Computed values

According to r2SCAN molecular dynamics, the recoil ejection of F from the surface of hydroxylated α-Al2O3(0001), with 15.3 bridging OH per nm², then modified (added HF: 0.7 per nm²) (single recoil event of 9.583 eV, F knocked outward at 0° to the surface normal, starting 3.22 Å below the highest atom, 2 F-Al bonds to the substrate, 1.37 nm² supercell at 0 K) has a F kinetic energy perpendicular to the surface at 5.55 fs of 8.68 eV, a F kinetic energy perpendicular to the surface at 11.52 fs of 7.26 eV, a F kinetic energy perpendicular to the surface at 16.9 fs of 6.31 eV, a F kinetic energy perpendicular to the surface at 23.86 fs of 5.41 eV, a F kinetic energy perpendicular to the surface at 30.07 fs of 4.81 eV and a F kinetic energy perpendicular to the surface at 37.98 fs of 4.28 eV.